DFT results

Task: estimate the r2SCAN + spin-orbit coupling + Boltzmann transport with a constant mean free path result for Au3 Li1 (space group Pm-3m) (r2SCAN structure) (remark: not checked against measurements).
Answer: transverse ordinary magnetoresistance Δρ/ρ_0 (three-axis mean, B × mean free path = 100 T·nm) 2.5 %, transverse ordinary magnetoresistance Δρ/ρ_0 (three-axis mean, B × mean free path = 1000 T·nm) 54 %, longitudinal orbital MR (three-axis average, field × mean free path = 100 T nm) 0.50 % and longitudinal orbital MR (three-axis average, field × mean free path = 1000 T nm) 12 %

Task: estimate the HSE06 + Boltzmann transport with a constant mean free path result for Cu4 Pd1 (space group P42/m) (r2SCAN structure) (remark: not checked against measurements).
Answer: transverse ordinary magnetoresistance Δρ/ρ_0 (three-axis mean, B × mean free path = 100 T·nm) 7.5 %, transverse ordinary magnetoresistance Δρ/ρ_0 (three-axis mean, B × mean free path = 1000 T·nm) 120 %, longitudinal orbital MR (three-axis average, field × mean free path = 100 T nm) 4.2 % and longitudinal orbital MR (three-axis average, field × mean free path = 1000 T nm) 52 %

Task: estimate the HSE06 + Boltzmann transport with a constant mean free path result for orthorhombic TiNiSi (r2SCAN structure, axes b < a < c) (remark: not checked against measurements).
Answer: transverse ordinary magnetoresistance Δρ/ρ_0 (three-axis mean, B × mean free path = 100 T·nm) 4.7 %, transverse ordinary magnetoresistance Δρ/ρ_0 (three-axis mean, B × mean free path = 1000 T·nm) 150 %, longitudinal orbital MR (three-axis average, field × mean free path = 100 T nm) 1.0 % and longitudinal orbital MR (three-axis average, field × mean free path = 1000 T nm) 15 %

Task: estimate the r2SCAN + spin-orbit coupling + Boltzmann transport with a constant mean free path result for In1 Ni1 Y1 (space group P-62m) (r2SCAN structure) (remark: not checked against measurements).
Answer: transverse ordinary magnetoresistance Δρ/ρ_0 (three-axis mean, B × mean free path = 100 T·nm) 2.2 %, transverse ordinary magnetoresistance Δρ/ρ_0 (three-axis mean, B × mean free path = 1000 T·nm) 49 %, longitudinal orbital MR (three-axis average, field × mean free path = 100 T nm) 1.1 % and longitudinal orbital MR (three-axis average, field × mean free path = 1000 T nm) 19 %

Task: estimate the LAK + Boltzmann transport with a constant mean free path result for LaZn2 (space group Imma) (r2SCAN structure, axes a < c < b) (remark: not checked against measurements).
Answer: transverse ordinary magnetoresistance Δρ/ρ_0 (three-axis mean, B × mean free path = 100 T·nm) 2.3 %, transverse ordinary magnetoresistance Δρ/ρ_0 (three-axis mean, B × mean free path = 1000 T·nm) 52 %, longitudinal orbital MR (three-axis average, field × mean free path = 100 T nm) 1.3 % and longitudinal orbital MR (three-axis average, field × mean free path = 1000 T nm) 28 %

Task: estimate the r2SCAN + Boltzmann transport with a constant mean free path result for In3 Ni2 (space group P-3m1) (r2SCAN structure) (remark: not checked against measurements).
Answer: transverse ordinary magnetoresistance Δρ/ρ_0 (three-axis mean, B × mean free path = 100 T·nm) 0.95 %, transverse ordinary magnetoresistance Δρ/ρ_0 (three-axis mean, B × mean free path = 1000 T·nm) 30 %, longitudinal orbital MR (three-axis average, field × mean free path = 100 T nm) 0.45 % and longitudinal orbital MR (three-axis average, field × mean free path = 1000 T nm) 8.5 %

Task: estimate the r2SCAN + spin-orbit coupling + Boltzmann transport with a constant mean free path result for PtTe2 (space group P-3m1) (r2SCAN structure) (remark: not checked against measurements; without dispersion, so weakly bound layers or chains may lie too far apart).
Answer: transverse ordinary magnetoresistance Δρ/ρ_0 (three-axis mean, B × mean free path = 100 T·nm) 1.7 %, transverse ordinary magnetoresistance Δρ/ρ_0 (three-axis mean, B × mean free path = 1000 T·nm) 63 %, longitudinal orbital MR (three-axis average, field × mean free path = 100 T nm) 1.3 % and longitudinal orbital MR (three-axis average, field × mean free path = 1000 T nm) 47 %

Task: estimate the r2SCAN + spin-orbit coupling + Boltzmann transport with a constant mean free path result for beta′-TaRu (r2SCAN structure) (remark: not checked against measurements; the lattice has imaginary phonons at 295 K in one or more functionals).
Answer: transverse ordinary magnetoresistance Δρ/ρ_0 (three-axis mean, B × mean free path = 100 T·nm) 0.38 %, transverse ordinary magnetoresistance Δρ/ρ_0 (three-axis mean, B × mean free path = 1000 T·nm) 18 %, longitudinal orbital MR (three-axis average, field × mean free path = 100 T nm) 0.16 % and longitudinal orbital MR (three-axis average, field × mean free path = 1000 T nm) 7.1 %

Task: estimate the r2SCAN + Boltzmann transport with a constant mean free path result for LaGeI (space group P-3m1) (r2SCAN structure) (remark: not checked against measurements; without dispersion, so weakly bound layers or chains may lie too far apart).
Answer: transverse ordinary magnetoresistance Δρ/ρ_0 (three-axis mean, B × mean free path = 100 T·nm) 1.9 %, transverse ordinary magnetoresistance Δρ/ρ_0 (three-axis mean, B × mean free path = 1000 T·nm) 81 %, longitudinal orbital MR (three-axis average, field × mean free path = 100 T nm) 1.1 % and longitudinal orbital MR (three-axis average, field × mean free path = 1000 T nm) 7.6 %

Task: estimate the r2SCAN + spin-orbit coupling + Boltzmann transport with a constant mean free path result for Au3 Cd1 (space group Pm-3m) (r2SCAN structure) (remark: not checked against measurements).
Answer: transverse ordinary magnetoresistance Δρ/ρ_0 (three-axis mean, B × mean free path = 100 T·nm) 2.1 %, transverse ordinary magnetoresistance Δρ/ρ_0 (three-axis mean, B × mean free path = 1000 T·nm) 41 %, longitudinal orbital MR (three-axis average, field × mean free path = 100 T nm) 1.2 % and longitudinal orbital MR (three-axis average, field × mean free path = 1000 T nm) 17 %

Task: estimate the HSE06 + Boltzmann transport with a constant mean free path result for In1 Mg3 (space group P63/mmc) (r2SCAN structure) (remark: not checked against measurements).
Answer: transverse ordinary magnetoresistance Δρ/ρ_0 (three-axis mean, B × mean free path = 100 T·nm) 4.8 %, transverse ordinary magnetoresistance Δρ/ρ_0 (three-axis mean, B × mean free path = 1000 T·nm) 82 %, longitudinal orbital MR (three-axis average, field × mean free path = 100 T nm) 2.5 % and longitudinal orbital MR (three-axis average, field × mean free path = 1000 T nm) 31 %

Task: estimate the PBEsol + Boltzmann transport with a constant mean free path result for B11 TiCu (r2SCAN structure) (remark: not checked against measurements).
Answer: transverse ordinary magnetoresistance Δρ/ρ_0 (three-axis mean, B × mean free path = 100 T·nm) 0.51 %, transverse ordinary magnetoresistance Δρ/ρ_0 (three-axis mean, B × mean free path = 1000 T·nm) 19 %, longitudinal orbital MR (three-axis average, field × mean free path = 100 T nm) 0.25 % and longitudinal orbital MR (three-axis average, field × mean free path = 1000 T nm) 9.0 %

Task: estimate the HSE06 + Boltzmann transport with a constant mean free path result for Pd1 Sr1 Tl2 (space group Cmcm) (r2SCAN structure, axes a < c < b) (remark: not checked against measurements).
Answer: transverse ordinary magnetoresistance Δρ/ρ_0 (three-axis mean, B × mean free path = 100 T·nm) 3.3 %, transverse ordinary magnetoresistance Δρ/ρ_0 (three-axis mean, B × mean free path = 1000 T·nm) 63 %, longitudinal orbital MR (three-axis average, field × mean free path = 100 T nm) 1.3 % and longitudinal orbital MR (three-axis average, field × mean free path = 1000 T nm) 18 %

Q: What does r2SCAN + Boltzmann transport with a constant mean free path give for L12 VRh3 (r2SCAN structure) (remark: not checked against measurements)?
A: The transverse ordinary magnetoresistance Δρ/ρ_0 (three-axis mean, B × mean free path = 100 T·nm) is 0.45 %, the transverse ordinary magnetoresistance Δρ/ρ_0 (three-axis mean, B × mean free path = 1000 T·nm) is 23 %, the longitudinal orbital MR (three-axis average, field × mean free path = 100 T nm) is 0.070 % and the longitudinal orbital MR (three-axis average, field × mean free path = 1000 T nm) is 1.6 %.

Q: What does r2SCAN + Boltzmann transport with a constant mean free path give for LuOs3B2 (space group P6/mmm) (r2SCAN structure) (remark: not checked against measurements)?
A: The transverse ordinary magnetoresistance Δρ/ρ_0 (three-axis mean, B × mean free path = 100 T·nm) is 2.4 %, the transverse ordinary magnetoresistance Δρ/ρ_0 (three-axis mean, B × mean free path = 1000 T·nm) is 46 %, the longitudinal orbital MR (three-axis average, field × mean free path = 100 T nm) is 1.2 % and the longitudinal orbital MR (three-axis average, field × mean free path = 1000 T nm) is 18 %.

Q: What does PBEsol + Boltzmann transport with a constant mean free path give for Pt3 Zr5 (space group P63/mcm) (r2SCAN structure) (remark: not checked against measurements)?
A: The transverse ordinary magnetoresistance Δρ/ρ_0 (three-axis mean, B × mean free path = 100 T·nm) is 5.1 %, the transverse ordinary magnetoresistance Δρ/ρ_0 (three-axis mean, B × mean free path = 1000 T·nm) is 85 %, the longitudinal orbital MR (three-axis average, field × mean free path = 100 T nm) is 2.5 % and the longitudinal orbital MR (three-axis average, field × mean free path = 1000 T nm) is 28 %.

Task: estimate the LAK + Boltzmann transport with a constant mean free path result for In2 N1 Sr4 (space group I41/amd) (r2SCAN structure) (remark: not checked against measurements).
Answer: transverse ordinary magnetoresistance Δρ/ρ_0 (three-axis mean, B × mean free path = 100 T·nm) 3.7 %, transverse ordinary magnetoresistance Δρ/ρ_0 (three-axis mean, B × mean free path = 1000 T·nm) 100 %, longitudinal orbital MR (three-axis average, field × mean free path = 100 T nm) 0.78 % and longitudinal orbital MR (three-axis average, field × mean free path = 1000 T nm) 6.4 %

Task: estimate the PBEsol + Boltzmann transport with a constant mean free path result for CaCdPb (space group P-62m) (r2SCAN structure) (remark: not checked against measurements).
Answer: transverse ordinary magnetoresistance Δρ/ρ_0 (three-axis mean, B × mean free path = 100 T·nm) 1.6 %, transverse ordinary magnetoresistance Δρ/ρ_0 (three-axis mean, B × mean free path = 1000 T·nm) 64 %, longitudinal orbital MR (three-axis average, field × mean free path = 100 T nm) 0.48 % and longitudinal orbital MR (three-axis average, field × mean free path = 1000 T nm) 10 %

Task: estimate the r2SCAN + Boltzmann transport with a constant mean free path result for B1 La1 Pt2 (space group P6222) (r2SCAN structure) (remark: not checked against measurements).
Answer: transverse ordinary magnetoresistance Δρ/ρ_0 (three-axis mean, B × mean free path = 100 T·nm) 1.4 %, transverse ordinary magnetoresistance Δρ/ρ_0 (three-axis mean, B × mean free path = 1000 T·nm) 47 %, longitudinal orbital MR (three-axis average, field × mean free path = 100 T nm) 0.41 % and longitudinal orbital MR (three-axis average, field × mean free path = 1000 T nm) 8.8 %

Task: estimate the r2SCAN + spin-orbit coupling + Boltzmann transport with a constant mean free path result for Ba1 Sn1 Zn1 (space group P63/mmc) (r2SCAN structure) (remark: not checked against measurements).
Answer: transverse ordinary magnetoresistance Δρ/ρ_0 (three-axis mean, B × mean free path = 100 T·nm) 1.9 %, transverse ordinary magnetoresistance Δρ/ρ_0 (three-axis mean, B × mean free path = 1000 T·nm) 87 %, longitudinal orbital MR (three-axis average, field × mean free path = 100 T nm) 0.11 % and longitudinal orbital MR (three-axis average, field × mean free path = 1000 T nm) 2.7 %

Q: What does r2SCAN + spin-orbit coupling + Boltzmann transport with a constant mean free path give for Pt3 Sb1 (space group I4/mmm) (r2SCAN structure) (remark: not checked against measurements)?
A: The transverse ordinary magnetoresistance Δρ/ρ_0 (three-axis mean, B × mean free path = 100 T·nm) is 1.2 %, the transverse ordinary magnetoresistance Δρ/ρ_0 (three-axis mean, B × mean free path = 1000 T·nm) is 53 %, the longitudinal orbital MR (three-axis average, field × mean free path = 100 T nm) is 0.19 % and the longitudinal orbital MR (three-axis average, field × mean free path = 1000 T nm) is 4.2 %.

Task: estimate the PBEsol + Boltzmann transport with a constant mean free path result for Cu2 Ge2 Sr1 (space group I4/mmm) (r2SCAN structure) (remark: not checked against measurements).
Answer: transverse ordinary magnetoresistance Δρ/ρ_0 (three-axis mean, B × mean free path = 100 T·nm) 0.72 %, transverse ordinary magnetoresistance Δρ/ρ_0 (three-axis mean, B × mean free path = 1000 T·nm) 21 %, longitudinal orbital MR (three-axis average, field × mean free path = 100 T nm) 0.19 % and longitudinal orbital MR (three-axis average, field × mean free path = 1000 T nm) 7.1 %

Q: What does r2SCAN + Boltzmann transport with a constant mean free path give for P1 Ti2 (space group P-62m) (r2SCAN structure) (remark: not checked against measurements)?
A: The transverse ordinary magnetoresistance Δρ/ρ_0 (three-axis mean, B × mean free path = 100 T·nm) is 1.8 %, the transverse ordinary magnetoresistance Δρ/ρ_0 (three-axis mean, B × mean free path = 1000 T·nm) is 52 %, the longitudinal orbital MR (three-axis average, field × mean free path = 100 T nm) is 0.84 % and the longitudinal orbital MR (three-axis average, field × mean free path = 1000 T nm) is 17 %.

Q: What does r2SCAN + Boltzmann transport with a constant mean free path give for Be2 Ta3 (space group P4/mbm) (r2SCAN structure) (remark: not checked against measurements)?
A: The transverse ordinary magnetoresistance Δρ/ρ_0 (three-axis mean, B × mean free path = 100 T·nm) is 1.1 %, the transverse ordinary magnetoresistance Δρ/ρ_0 (three-axis mean, B × mean free path = 1000 T·nm) is 28 %, the longitudinal orbital MR (three-axis average, field × mean free path = 100 T nm) is 0.38 % and the longitudinal orbital MR (three-axis average, field × mean free path = 1000 T nm) is 8.4 %.

Q: What does HSE06 + Boltzmann transport with a constant mean free path give for Au7 Cs4 Sn2 (space group R-3m) (r2SCAN structure) (remark: not checked against measurements)?
A: The transverse ordinary magnetoresistance Δρ/ρ_0 (three-axis mean, B × mean free path = 100 T·nm) is 1.5 %, the transverse ordinary magnetoresistance Δρ/ρ_0 (three-axis mean, B × mean free path = 1000 T·nm) is 37 %, the longitudinal orbital MR (three-axis average, field × mean free path = 100 T nm) is 1.1 % and the longitudinal orbital MR (three-axis average, field × mean free path = 1000 T nm) is 32 %.

Task: estimate the LAK + Boltzmann transport with a constant mean free path result for Cu6 S4 Tl1 (space group I4/mmm) (r2SCAN structure) (remark: not checked against measurements).
Answer: transverse ordinary magnetoresistance Δρ/ρ_0 (three-axis mean, B × mean free path = 100 T·nm) 2.9 %, transverse ordinary magnetoresistance Δρ/ρ_0 (three-axis mean, B × mean free path = 1000 T·nm) 93 %, longitudinal orbital MR (three-axis average, field × mean free path = 100 T nm) 0.93 % and longitudinal orbital MR (three-axis average, field × mean free path = 1000 T nm) 24 %

Task: estimate the r2SCAN + spin-orbit coupling + Boltzmann transport with a constant mean free path result for Ca1 Pd2 Si2 (space group I4/mmm) (r2SCAN structure) (remark: not checked against measurements).
Answer: transverse ordinary magnetoresistance Δρ/ρ_0 (three-axis mean, B × mean free path = 100 T·nm) 1.1 %, transverse ordinary magnetoresistance Δρ/ρ_0 (three-axis mean, B × mean free path = 1000 T·nm) 33 %, longitudinal orbital MR (three-axis average, field × mean free path = 100 T nm) 0.61 % and longitudinal orbital MR (three-axis average, field × mean free path = 1000 T nm) 18 %

Q: What does r2SCAN + spin-orbit coupling + Boltzmann transport with a constant mean free path give for Ba1 Pb6 Rh3 (space group Cmcm) (r2SCAN structure, axes c < a < b) (remark: not checked against measurements)?
A: The transverse ordinary magnetoresistance Δρ/ρ_0 (three-axis mean, B × mean free path = 100 T·nm) is 2.8 %, the transverse ordinary magnetoresistance Δρ/ρ_0 (three-axis mean, B × mean free path = 1000 T·nm) is 79 %, the longitudinal orbital MR (three-axis average, field × mean free path = 100 T nm) is 0.94 % and the longitudinal orbital MR (three-axis average, field × mean free path = 1000 T nm) is 18 %.

Q: What does HSE06 + Boltzmann transport with a constant mean free path give for In8 Ir1 La2 (space group P4/mmm) (r2SCAN structure) (remark: not checked against measurements)?
A: The transverse ordinary magnetoresistance Δρ/ρ_0 (three-axis mean, B × mean free path = 100 T·nm) is 3.2 %, the transverse ordinary magnetoresistance Δρ/ρ_0 (three-axis mean, B × mean free path = 1000 T·nm) is 66 %, the longitudinal orbital MR (three-axis average, field × mean free path = 100 T nm) is 1.6 % and the longitudinal orbital MR (three-axis average, field × mean free path = 1000 T nm) is 22 %.

Q: What does HSE06 + Boltzmann transport with a constant mean free path give for monoclinic TaS3 (space group P21/m) (r2SCAN structure, axes b < a < c) (remark: not checked against measurements; without dispersion, so weakly bound layers or chains may lie too far apart)?
A: The transverse ordinary magnetoresistance Δρ/ρ_0 (three-axis mean, B × mean free path = 100 T·nm) is 2.1 %, the transverse ordinary magnetoresistance Δρ/ρ_0 (three-axis mean, B × mean free path = 1000 T·nm) is 140 %, the longitudinal orbital MR (three-axis average, field × mean free path = 100 T nm) is 0.64 % and the longitudinal orbital MR (three-axis average, field × mean free path = 1000 T nm) is 24 %.

Q: What does r2SCAN + Boltzmann transport with a constant mean free path give for hexagonal Cu3P (r2SCAN structure) (remark: not checked against measurements)?
A: The transverse ordinary magnetoresistance Δρ/ρ_0 (three-axis mean, B × mean free path = 100 T·nm) is 6.7 %, the transverse ordinary magnetoresistance Δρ/ρ_0 (three-axis mean, B × mean free path = 1000 T·nm) is 140 %, the longitudinal orbital MR (three-axis average, field × mean free path = 100 T nm) is 3.7 % and the longitudinal orbital MR (three-axis average, field × mean free path = 1000 T nm) is 37 %.

Task: estimate the r2SCAN + spin-orbit coupling + Boltzmann transport with a constant mean free path result for IrSn2 (space group Fm-3m) (r2SCAN structure) (remark: not checked against measurements).
Answer: transverse ordinary magnetoresistance Δρ/ρ_0 (three-axis mean, B × mean free path = 100 T·nm) 0.99 %, transverse ordinary magnetoresistance Δρ/ρ_0 (three-axis mean, B × mean free path = 1000 T·nm) 25 %, longitudinal orbital MR (three-axis average, field × mean free path = 100 T nm) 0.65 % and longitudinal orbital MR (three-axis average, field × mean free path = 1000 T nm) 16 %